Computed values

rhombohedral In$_{2}$S (#166) by DFT-HSE06 => density of states within about 0.4 eV of the Fermi level 0.287 states/eV per atom
tetragonal NiAgAl$_{2}$ (#123) by DFT-r2SCAN => density of states within about 0.4 eV of the Fermi level 0.258 states/eV per atom
orthorhombic Co$_{2}$NiCuAl$_{4}$ (#38), aluminum-site indium (site 1 of 2), 1 of 16 replaced by DFT-PBEsol => density of states within about 0.4 eV of the Fermi level 0.512 states/eV per atom
Cu3AsS4 (I-42m), Ga substituting for Cu (site 1 of 2), 1 in 12 by DFT-HSE06 (remark: doubtful: the run may have ended in a false, metastable or unconverged electronic or spin state) => density of states within about 0.4 eV of the Fermi level 0.113 states/eV per atom